Simulation summary

Calculations on La3OS2 (P-3m1) with DFT (r2SCAN) yield an electronic DOS at the Fermi energy of 0.48 per eV per atom.
Calculations on Ga3Au3Pd (#12) with DFT (r2SCAN) yield a L* value of 85, a colour parameter a* of 0.00, a color parameter b* of 3 and a C*ab of 3.